Simulation summary

Formula; Symmetry; Case; Functional; Remark; Magnetic moment [μB per atom]; experiment
B2 CoFe; -; [001] axis strained by +1.6%, remaining dimensions unchanged; rVV10; -; 2.26; unstrained CoFe (ordered CsCl type, Pm-3m): saturation moment per atom = 2.5 μB (298 K, atomically ordered, approximate value)
TaMnPd6; P4/mmm; -; r2SCAN-L; -; 0.57; -
C10H8Cl2CuI2N2; P-1; -; HSEsol; -; 0.04; -
Y2IrCo; P4/mmm; -; revTPSS; -; 0.15; -
L12 Mn3Ge; -; biaxially strained by +1.6% in the (111) plane; LDA; -; 1.73; unstrained Mn3Ge (D0_22, I4/mmm): saturation moment per atom = 0.23 μB (298 K, composition Mn3.4Ge)
Sc4TiCd5; P4/mmm; -; rev-vdW-DF2; -; 0.12; -
Fe9Co2Pd; P4/mmm; -; HSEsol; -; 2.49; -
ReRu2Sb; Fm-3m; at the lattice parameters of MnRu2Sb; HSE06; -; 1.00; -
Cu2MnHfS4; I-42m; +2% biaxial strain in the (010) plane; LC-ωPBE; -; 0.00; -
MnRh2SeO8; P2/m; at the lattice parameters of MnRh2TeO8; r2SCAN; -; 0.26; -
Rh2MnIn; P4/mmm; parallel spin configuration; HSE06; -; 1.21; -
Sr2CoZnO2S2; P3m1; at the lattice parameters of Sr2CoZnO2Se2; r2SCAN; -; 0.38; -
Cu2MnAlO4; P-3m1; -; HSE06; -; 0.50; -
Co5CuAl4; P4/mmm; P = 5 GPa; rVV10; -; 0.06; -
LiTiSe2; R-3m; -; PBEsol; -; 0.07; -
TiFeN; P4/nmm; up-down-up-down spin configuration; AM05; -; 0.00; -
Li3CeSb2; P-3m1; sheared by +2.4% between the [11-20] and [1-100] axes; HSE06; -; 0.17; -
UCo2Ge2; I4/mmm; biaxially strained by +0.8% in the (001) plane; LDA; doubtful: the cell isn't fully relaxed; 0.47; -
Ba4ZnCuF12; C2/m; -; PBEsol; -; 0.06; -
Pd4Co5; I4/mmm; spins ferromagnetic; r2SCAN; -; 1.22; -
Ni2Cu; P-3m1; -; LDA; -; 0.28; -
LaMnSiN; P4/nmm; spins alternating (110) planes; PBEsol; -; 0.00; -
RuNi5Cu2; P-6m2; P = 10 GPa; AM05; -; 0.35; -
MnFe2Al3; Cmmm; at 6 GPa; PBEsol; -; 0.51; -